First-principles data

DFT-HSE06 run on h-BN in P63/mmc, interstitial Ar finished: distance from the Ar atom to its nearest neighbour, B (charge 0) = 2.56 Å